formula & symmetry & case & theory & remark & result \\
\hline
TaRuRhGe & - & (100)-oriented film, thickness ≈ 8 Å, Co substituted for the outermost Rh & PBEsol & - & mean distance to the nearest neighbour 2.530 Å; height between the outermost atoms 6.276 Å; distance from a replaced site to the nearest atom of the rest of the film 2.455 Å \\
SrAs₂Se₂S₂ & P1 & - & MACE-MPA-0 (machine-learned potential) & - & shear modulus (Hill average) 8.90 GPa; Young's modulus (Hill average) 22.95 GPa; highest zone-centre vibration of the computed cell 341.4 cm⁻¹; energy of mixing from SrAs2S4 and SrAs2Se4 in the P1 structure -8.578 meV/atom; Poisson's ratio (Hill average) 0.289; longitudinal speed of sound in a polycrystal 2.836 km/s \\
IrO₃ & R3̄c & neutral O vacancy, simulation box of 32 atoms & PBEsol & - & density of states within about 0.4 eV of the Fermi level 0.588 states/eV per atom \\
CuF₃ & Im3̄ & Cd atom occupying a Cu lattice site, sublattice concentration 1/8 & PBEsol & - & substitution energy -0.94 eV \\
Sc₅Si₂Bi & Fmmm & Zn atom occupying a Si lattice site, sublattice concentration 1/8 & PBEsol & - & density of states within about 0.4 eV of the Fermi level 1.170 states/eV per atom \\
CoRuP₂ & P2₁/m & (001) surface, 17.3 Å slab & HSE06 & - & work function 5.30 eV \\
GaAl₂N₃ & C2/m & neutral N vacancy (site 1 of 4), 48-atom host supercell, chemical potentials taken from the elemental phases & HSE06 & - & formation energy 5.17 eV \\
TiNbW₂N₄ & Amm2 & - & r²SCAN & - & lattice constant a 2.882 Å; lattice constant b 5.642 Å; lattice constant c 9.990 Å \\
wurtzite GaAs & - & Bi atom occupying an As lattice site, sublattice concentration 1/24 & r²SCAN & - & substitution energy 1.33 eV \\
RbIF & I4/mmm & (101) surface, 8.1 Å slab & HISS+SOC & - & electron affinity 2.23 eV \\
Mg₅La₆Ag & Cmmm & (010) surface, 16.5 Å slab & r²SCAN+SOC & - & density of states within about 0.2 eV of the Fermi level 1.196 states/eV per atom \\
Nb₈Ir & I4/mmm & (100) surface, 4.8 Å slab & PBEsol & - & surface energy 2.90 J/m² \\
ordered HfSe₁.₂₅Te₀.₇₅ & Pm & freestanding sheet, N = 2 layers & N12-SX & - & calculated band gap 0.44 eV \\
In₂AlN₃ & P3̄m1 & (101̄0) surface, 13.6 Å slab & HISS & doubtful & work function 5.21 eV \\
Sc₂GaSn₃ & I4₁/amd & - & HSE06 & - & density of states within about 0.4 eV of the Fermi level 0.384 states/eV per atom \\
AgAu₃Sn & C2/c & neutral Sn vacancy, simulation box of 30 atoms & SG4 & - & density of states within about 0.4 eV of the Fermi level 0.307 states/eV per atom \\
Sr2Ca6Ir & Fm-3m & (111) surface, 13.0 Å film & HSE06 & doubtful: it includes the strain energy of another functional's geometry & surface energy 0.36 J/m² \\
Te2Se & P63mc & sheet, 2 layers & r²SCAN+D3(BJ) & - & hole mass (harmonic mean over directions) 1.150 m_e \\
ordered Ga₀.₇₅Al₀.₂₅P₀.₅As₀.₅ & Amm2 & Sb atom occupying an As lattice site, sublattice concentration 1/8 & r²SCAN & - & substitution energy 0.91 eV \\
Ti₂Pt₃Pd₃ & P6₃/mmc & neutral Pt vacancy, simulation box of 48 atoms & r²SCAN+SOC & - & density of states within about 0.4 eV of the Fermi level 0.365 states/eV per atom \\
La2Rh3CuGa4 & P-4m2 & Sn substituting for Ga (site 2 of 3), 1 in 16 & PBEsol & - & density of states within about 0.4 eV of the Fermi level 0.693 states/eV per atom \\
Fe₇Co & Pmmm & Au atom occupying a Co lattice site, sublattice concentration 1/4 & r²SCAN & - & density of states within about 0.4 eV of the Fermi level 0.551 states/eV per atom; spin polarisation near the Fermi level -44.72 %; net spin moment of the cell 78.68 μB; largest spin moment on one atom 2.807 μB \\
Nb₄VMn₅ & P4/mmm & (110) surface, 4.2 Å slab & WC & doubtful: it includes the strain energy of another functional's geometry & surface energy 2.76 J/m² \\
MnCo₂PtNi₄ & P4̄m2 & - & r²SCAN & - & density of states within about 0.4 eV of the Fermi level 0.897 states/eV per atom; spin polarisation near the Fermi level -61.76 %; largest spin moment on one atom 3.491 μB \\
HfIrIn & P6̄2m & - & r²SCAN & - & lattice constant a 7.690 Å; lattice constant c 3.246 Å \\
SrPb₂F₆ & Immm & (110) surface, 10.1 Å slab & HSE06 & - & mean distance to the nearest neighbour 2.479 Å; distance between the film's outermost nuclei 8.214 Å; shortest distance between two atoms 2.457 Å \\
SrBe₂N₂ & I4/mcm & (100) surface, 8.4 Å slab & r²SCAN & - & ionization potential 4.62 eV \\
PtPd₂Cu & Cmcm & (001) surface, 3.8 Å slab & HSE06 & - & calculated band gap 0.00 eV \\
ordered Mg₀.₁₂₅Cd₀.₁₂₅Hg₀.₅Zn₀.₂₅Te & Cm & - & r²SCAN & - & volume 33.5 Å³ per atom \\
ordered GaP₀.₈Sb₀.₂ & I4̄ & - & r²SCAN+D3(BJ) & - & hole mass (harmonic mean over directions) 0.202 m_e \\
CoPt₄Cu₅ & P1̄ & (100) surface, 8.5 Å slab & PBEsol & - & density of states within about 0.2 eV of the Fermi level 0.912 states/eV per atom; spin polarisation near the Fermi level -44.51 %; largest spin moment on one atom 1.968 μB \\
CaPtGe & P6̄2m & (101̄0) surface, 18.2 Å slab & rev-vdW-DF2 & - & density of states within about 0.2 eV of the Fermi level 0.436 states/eV per atom \\